Calculated properties

HSE06 hybrid DFT predicts that HfMoN2 (R-3m) has a theoretical electronic band gap of 0.00 eV.
HSE06+D3 gives Cd5OS4 (Cmc2_1) a theoretical electronic band gap of 1.55 eV.